compound; symmetry; theory; theoretical paramagnetic-phase band gap from dynamical mean-field theory [eV]; largest equal-time local moment ⟨m_z²⟩^(1/2) from dynamical mean-field theory (DMFT) [μ_B]; largest persistent on-site moment along one axis in the paramagnetic DMFT solution [μ_B]
Co3Ga2; R-3m; r2SCAN+DMFT at 600 K with a fixed double counting, paramagnetic; 0.0; 1.71; 1.22